First-principles data

| compound | symmetry | case | expt. | theory | remark | result |
|---|---|---|---|---|---|---|
| wurtz-kesterite Ag2CdS4Sn | - | - | - | hybrid DFT (HSE06) | - | calculated least direct gap 1.58 eV |
| CuAu-ordered AlGaN2 | - | temperature: 300 | - | Boltzmann equation in r²SCAN | - | mean lattice thermal conductivity in r2SCAN at 300 K 145.1 W/(m K); lattice thermal conductivity in its worst direction at 300 K by the Boltzmann equation in r2SCAN 118.53 W/(m K); ratio of the best direction's lattice thermal conductivity to the worst's at 300 K by the Boltzmann equation in r2SCAN 1.34; mean width of the phonons, as a share of their frequency, at 300 K by the Boltzmann equation in r2SCAN 0.30 %; share of the lattice thermal conductivity that is tunnelling between modes at 300 K by the Boltzmann equation in r2SCAN 0.00 % |
| tetragonal Cu5O8Zn | I-4m2, #119 | - | - | r²SCAN+U | - | bulk modulus 183 GPa |
| CdLu2S4 thiospinel | - | gap: HSE06, wavelength: 400, thickness: 500 | - | r²SCAN+rVV10 with independent particles and HSE06's gap, where absorption reaches 1 per μm | 0.32 eV above the gap | photon energy at which absorption reaches 1 per μm 2.44 eV |
| monoclinic CsGaP2 | P2_1/c, #14 | - | - | Boltzmann equation in r²SCAN | - | share of the lattice thermal conductivity that is tunnelling between modes at 300 K by the Boltzmann equation in r2SCAN 3.64 %; ratio of the best direction's lattice thermal conductivity to the worst's at 300 K by the Boltzmann equation in r2SCAN 3.84; lattice thermal conductivity in its worst direction at 300 K by the Boltzmann equation in r2SCAN 0.68 W/(m K); mean width of the phonons, as a share of their frequency, at 300 K by the Boltzmann equation in r2SCAN 1.36 %; mean lattice thermal conductivity at 300 K by the Boltzmann equation in r2SCAN 1.89 W/(m K) |
| cubic TiW3 | Fm-3m, #225 | - | - | r²SCAN, with independent particles | - | film's extinction coefficient k at 365 nm 2.76; film's refractive index n at 365 nm 3.21 |
| TiCoB | Cmcm | - | - | DFT (r2SCAN) | - | volume 10.6 Å³ per atom |
| As2S3 | R3c | - | As2S3 (phase not stated): smallest direct gap = 2.8 eV (single crystal, absorption) | hybrid DFT (HSE06) | - | calculated least direct gap 2.28 eV |